DFT results

r2SCAN+rVV10 gives tetragonal CuIn₅Se₈ in P4̄2m a me* (∥ ab) of 0.12 mₑ and an electron effective mass along the c axis of 0.15 mₑ.
r²SCAN gives rhombohedral CmIrH₆ in R3̄m a me* (∥ ab) of 1.4 mₑ and an electron effective mass along the c axis of 2.6 mₑ.